| formula | symmetry | case | theory | remark | result |
|---|---|---|---|---|---|
| ordered Rb1.5K0.5ZnPb | Pm | under biaxial strain of -0.75% in the (001) plane | r2SCAN | - | directionally averaged hole effective mass (harmonic mean) 1.133 m0; E_strain 0.192 meV atom⁻¹; ⟨σ∥⟩ (tension positive) -0.088 GPa |
| LaClAt2 | R3m | - | HSE06+D3 | - | unit-cell parameter a 4.867 Å; lattice constant c 23.38 Å; crystal density 6.175 g/cc; average nearest-neighbour interatomic distance 3.183 Å |
| GaAl3Mn3YO12 | R-3 | 120° spin configuration | r2SCAN | - | net magnetic moment μ 0.00 Bohr magnetons per atom |
| Hf2TaTe6 | C2/m | - | rev-vdW-DF2 | - | DOS within ~0.2 eV of EF 0.456 states/eV per atom |
| Ag3Au2 | Immm | +5.4% shear, axes [010] and [100] | PBEsol | - | DOS within ~0.2 eV of EF 0.242 states/eV per atom; E_strain 7.505 meV atom⁻¹; shear stress 2.663 GPa |
| Mo2MnMgO8 | P2 | - | HSE06 | - | computed Eg 2.53 eV |
| AlNa2H5 | P4/mmm | - | PBEsol | - | atomic volume 12.0 Å³ per atom |
| CuAs2O6 | P-1 | - | SevenNet-l3i5 (machine-learned potential) | - | lowest ω_opt(Γ) (< 0 if imaginary) 111.9 cm^-1 |
| Nb4Ta5 | Fmmm | - | r2SCAN | - | computed Eg 0.00 eV |
| ordered Ge0.75Si0.25C | P-6m2 | - | HSE06 | - | computed minimum direct band gap 2.282 eV |
| Co2YB2 | Fddd | at the lattice parameters of YIr2B2 | v2-sregTM | - | DOS within ~0.2 eV of EF 0.545 states/eV per atom |
| C12H10Cl2HgN2O4 | P-1 | - | r2SCAN+D3(BJ)-ATM | - | computed minimum direct band gap 2.521 eV |
| NiCo2Mn | P4/mmm | - | PBEsol | - | net magnetic moment μ 0.90 Bohr magnetons per atom |
| ordered La2Y2Sn0.5Ge1.5C | Amm2 | - | r2SCAN | - | atomic volume 26.6 Å³ per atom |
| ordered Hf0.2Zr0.8Zn | P4/mmm | -0.8% uniaxial strain parallel to [100] | r2SCAN | - | DOS within ~0.2 eV of EF 0.250 states/eV per atom; E_strain 0.260 meV atom⁻¹; uniaxial stress (tension positive) -0.587 GPa |
| SnZnAg2Se2Te2 | C2 | - | PET-OMat-S (machine-learned potential) | - | formation energy from the elements -0.29 eV atom⁻¹ |
| HfSc2MgN4 | P2/m | - | RPA@r2SCAN | - | formation energy from the elements -1.82 eV atom⁻¹ |
| Sr2Zr3O8 | C2/m | - | MACE-MPA-0 (machine-learned potential) | - | lowest ω_opt(Γ) (< 0 if imaginary) 88.21 cm^-1 |
| Sc2Au2In3 | C2/m | - | PET-MAD-S 1.6 (machine-learned potential) | - | atomic volume 21.8 Å³ per atom |
| CdAg2GeS3Te | Pm | - | PBEsol | - | formation energy from the elements -0.27 eV atom⁻¹ |
| In2Al2PAs3 | Cmm2 | - | PBEsol+D3(BJ) | - | atomic volume 24.0 Å³ per atom |
| ScLaNa2Te4 | P2/m | - | PBEsol | - | crystal density 4.965 g/cc; average nearest-neighbour interatomic distance 3.051 Å; unit-cell parameter a 7.613 Å; lattice parameter b 4.382 Å; lattice constant c 7.838 Å; cell angle beta (conventional cell) 108.8 degrees |
| Au6GdSi2 | P4/mmm | - | PBEsol+SOC | doubtful | DOS within ~0.2 eV of EF 0.418 states/eV per atom |
| ZnPd2Pt5 | I4/mmm | under biaxial strain of -1.2% in the (100) plane | r2SCAN | - | atomic volume 14.8 Å³ per atom |
| Ga3AlPBi3 | Pmm2 | - | r2SCAN | - | atomic volume 28.7 Å³ per atom |
| CoAgNi6 | P2/m | - | HSE12s | - | DOS within ~0.2 eV of EF 0.179 states/eV per atom; spin polarization near the Fermi level 2.62 %; largest single-site spin moment (m_max) 2.334 μB |
| V3PtN | Pm-3m | - | PBEsol | - | bulk elastic modulus 273 GPa |
| TiAu2K2Se4 | C222 | - | PBEsol | - | photon energy at which the absorption coefficient reaches 10 μm⁻¹ 1.724 eV; reflectance R at λ = 589 nm 34.29 %; index of refraction at 589 nm 3.492; 589 nm extinction coefficient 1.040; index of refraction at 193 nm 1.972; 193 nm extinction coefficient 1.493 |
| HfTa2VC3 | R3m | -1% biaxial strain in the (0001) plane | r2SCAN | - | atomic volume 12.0 Å³ per atom |
| diboron triselenide | P3_121 | - | LDA | - | formation energy from the elements 0.09 eV atom⁻¹ |
| ordered InTe0.5Se0.5 | P-6m2 | - | rev-vdW-DF2 | - | formation energy from the elements -0.39 eV atom⁻¹ |
| Mo2W | P-1 | external pressure of 5 GPa | r2SCAN | - | atomic volume 15.5 Å³ per atom |